Crystal & Case & Theory & Remark & Isotropic hyperfine parameter a for ²⁷Al [MHz] & ²⁷Al dipolar hyperfine coupling b (A$_∥$ = a$_{iso}$ + 2b) [MHz] \\
\hline
2H-AlN & C$_{\mathrm{N}}$–Zr$_{\mathrm{Al}}$, charge +1, spin 1/2, about C3v symmetry, nucleus: Al with 4 N at 1.89 to 1.90 Å, 2.87 Å from the atom with the most spin & HSE & the isotropic part lacks core polarization & 6.29 & 0.34 \\
sapphire (Al$_2$O$_3$) & Re$_{\mathrm{Al}}$, charge +2, spin 1, about C1 symmetry, nucleus: Al with 6 O at 1.84 to 1.96 Å, 3.33 Å from the atom with the most spin, the higher in axial coupling's size of 2 such & r2SCAN on HSE06 geometries & the isotropic part lacks core polarization & 9.87 & 1.14 \\